Simulation summary

Ag3Mg9Ba (C2/m); DFT-r2SCAN; field gradient Vzz (Ba): 4.25 ×10²¹ V/m²; field gradient's asymmetry (Ba): 0.03; quadrupole coupling size (Ba): 24.2 MHz; highest NQR line (Ba): 12.1 MHz
NiSb2Se4 (C2/m); r²SCAN+rVV10; electron mass (along a): 0.60 m_e; electron mass (along b): 0.62 m_e; electron mass (normal to the ab plane): 20 m_e
AuPdLa2Ge2 (P-6m2); DFT-r2SCAN; states at Fermi level with spin-orbit coupling: 0.37 per eV per atom
Ta3NpCs2O12 (R-3m); DFT-r2SCAN; electrons per atom (filled shells, Cs 5p): 6.0; band centre from the valence band top (filled shells, Cs 5p): -6.42 eV; electrons per atom (filled shells, Np 6d): 1.7; band centre from the valence band top (filled shells, Np 6d): -3.80 eV; electrons per atom (filled shells, Np 5f): 3.5; band centre from the valence band top (filled shells, Np 5f): -2.48 eV
Ca3Rh2Ga3 (Pnma); DFT-r2SCAN; formation energy: -0.69 eV/atom
TlPmGeS4 (P21/m); r²SCAN+rVV10; mean electron effective mass: 0.68 m_e
ErAlGe (Cmcm); DFT-r2SCAN; permittivity at 633 nm (ε1): 3.1; permittivity at 633 nm (ε2): 25
AlRh2 (Cmcm); DFT-r2SCAN; shear modulus: 84.0 GPa; Young's modulus: 224 GPa; Poisson ratio: 0.33; density: 9.55 g/cm³; hydrostatic bulk modulus: 226 GPa; universal anisotropy index: 1.3
AlCo2B2 (Cmmm); DFT-r2SCAN; formation energy: -0.26 eV/atom
ZrCoSn (P-62m), 119Sn Mössbauer spectrum; DFT-r2SCAN; isomer shift against CaSnO3 or SnO2 (Sn): 1.51 mm/s; quadrupole splitting (Sn): 0.37 mm/s; field gradient Vzz (Sn): -4.43 ×10²¹ V/m²; field gradient's asymmetry (Sn): 0.09
Hf2PaNa3Te6 (P-1); r²SCAN+rVV10; volume: 28.6 Å³/atom
Al6CoBa (P4/mmm); DFT-r2SCAN; electrons per atom (filled shells, Ba 5p): 5.9; band centre from the Fermi level (filled shells, Ba 5p): -13.11 eV; electrons per atom (filled shells, Co 3d): 8.1; band centre from the Fermi level (filled shells, Co 3d): -1.21 eV; electrons per atom (filled shells, Al 3p): 2.3; band centre from the Fermi level (filled shells, Al 3p): -2.88 eV